DFT results

Crystal	Case	Method	Remark	⁶⁷Zn quadrupolar coupling constant C_Q [MHz]
a-InGaZnO4 at a low density of 4.75 g/cm³	Zn atom (bonded to 4 O; 2.57 Å from the defect) at an O vacancy holding two H (charge +2; as one H on metal and a hydroxyl; the missing O was bonded to 1 In and 3 Zn; nearest metals Zn at 1.9 Å, In at 1.9 Å, Zn at 2.0 Å, Zn at 3.1 Å and Zn at 3.2 Å)	HSE06 on r2SCAN geometries	such values missed their lab check; a learned potential made the glass	20.9